Compound & Space group & Method & Result \\
\hline
ScMn2Al & I4/mmm & r²SCAN & shear modulus 52 GPa; Young's modulus 128 GPa \\
Li$_4$SnTe$_4$ & Aea2, orthorhombic & HSEsol & magnetic moment 0.00 μB per atom \\